Computed values

compound	symmetry	theory	remark	result
VPaPb₂O₆	P2₁/c	r²SCAN	-	volume 14.3 Å³ per atom
Sc₂AsSe	P6₃/mmc	r²SCAN	-	electrons per atom (filled shells, Sc 3d) 1.9; band centre from the Fermi level (filled shells, Sc 3d) -3.05 eV; electrons per atom (filled shells, As 4s) 1.6; band centre from the Fermi level (filled shells, As 4s) -11.58 eV; electrons per atom (filled shells, As 4p) 4.1; band centre from the Fermi level (filled shells, As 4p) -3.43 eV
AuFrH₃	I4/mmm	r²SCAN	-	electron density of states mass 1.9 m_e; effective density of conduction states at 300 K 6.6e+19 per cm³; distance to the next conduction band 0.98 eV; hole mass 0.85 m_e; hole density of states mass 3.2 m_e; effective density of valence states at 300 K 1.4e+20 per cm³
PuYRb₂Se₄	P2/m	HSE	-	calculated least direct gap 1.99 eV
IrPuMg₂O₈	Cmmm	r²SCAN	-	electron mass (along c) 0.93 m_e; electron mass (along a) 33 m_e
ThPb₂Ba₃O₉	P3̄m1	r²SCAN	-	electron density of states mass 0.30 m_e; effective density of conduction states at 300 K 4.1e+18 per cm³; distance to the next conduction band 3.27 eV; hole mass 0.79 m_e; hole density of states mass 1.3 m_e; effective density of valence states at 300 K 3.5e+19 per cm³
Y₅Ge₃	P6₃/mcm	r²SCAN	-	bulk modulus 74 GPa
PaCr₂RbO₈	C2/m	r²SCAN	-	mean spins with what they induce (Cr) 1 μB
EuPtIn	Pnma	r²SCAN	-	electrons per atom (filled shells, Eu 5d) 1.7; band centre from the Fermi level (filled shells, Eu 5d) -2.93 eV; electrons per atom (filled shells, Eu 4f) 6.8; band centre from the Fermi level (filled shells, Eu 4f) -0.35 eV; electrons per atom (filled shells, Pt 5d) 9.0; band centre from the Fermi level (filled shells, Pt 5d) -3.17 eV
SnCeRb₂S₄	P2/m	r²SCAN+rVV10	-	mean Bader basin volume (Rb) 28.0 Å³; mean Bader basin volume (Ce) 19.1 Å³; mean Bader basin volume (Sn) 22.4 Å³; mean Bader basin volume (S) 32.4 Å³
LiBaP	P63/mmc	r²SCAN+rVV10	-	bulk modulus 43 GPa
ordered Sr₀.₅Ca₀.₅Y	P4mm	r²SCAN	-	formation energy 0.10 eV per atom
Mg2Cu2Au3	Cmmm	r²SCAN	-	permittivity at 633 nm (ε1) -17; permittivity at 633 nm (ε2) 11
C₅H₁₁N₂O₅P	P1̄	HSE	-	calculated least direct gap 4.64 eV; calculated band gap with spin-orbit coupling 4.54 eV
Sc₂La₂Si₂C	I4/mmm	r²SCAN	metallic, and in good metals electrons carry most of the heat	bulk over shear modulus 1.43; longitudinal sound speed 5.65 km/s; transverse sound speed 3.40 km/s; mean sound speed 3.76 km/s; Debye temperature 395 K; minimum lattice thermal conductivity 0.86 W/(m K)
InCu₂Sc₃	P4/mmm	r²SCAN	-	nearest neighbours (Sc–Cu) 2.80 Å; nearest neighbours (Sc–In) 3.10 Å
CuHfSi₂	P4/nmm	r²SCAN	-	mean Bader charge (Hf) 1.52 e; mean Bader charge (Cu) -0.27 e; mean Bader charge (Si) -0.62 e
AlCo₁₄	P4₂/mnm	r²SCAN	-	volume 11.0 Å³ per atom
LaSc4Cu5	P4/mmm	r²SCAN	-	permittivity at 633 nm (ε1) -4.0; permittivity at 633 nm (ε2) 8.8
Bi₃CuTi₂	P4̄m2	r²SCAN	-	shear modulus 44.1 GPa; Young's modulus 113 GPa; Poisson ratio 0.28; density 10 g/cm³; hydrostatic bulk modulus 84.8 GPa; universal anisotropy index 0.46
IrMn₂Ti₃	P4/mmm	r²SCAN	-	colour CIELAB (L*) 79; colour CIELAB (a*) 2; colour CIELAB (b*) 1; colour CIELAB (C*) 2
Sc5AsP4	I4/m	r²SCAN	-	band centre from the Fermi level (filled shells, P 3p) -2.60 eV
RuCaSi₂	P2₁/m	r²SCAN	-	mean Bader charge (Ca) 1.38 e; mean Bader charge (Ru) -1.31 e; mean Bader charge (Si) -0.04 e
Pu₄PaO₁₀	I4/m	HSE	-	calculated least direct gap 0.19 eV